Computed values

crystal; space group; functional; highest magnetic moment on any atom [μB]; net magnetization [T]; energy advantage of parallel spin alignment over the best alternative arrangement [meV per magnetic atom]
NiAl2O4; P1, #1; r2SCAN+U; 1.67; 0.00; -10
CaBiNiSbO6; Pc, #7; HSE06; 1.73; 0.00; -4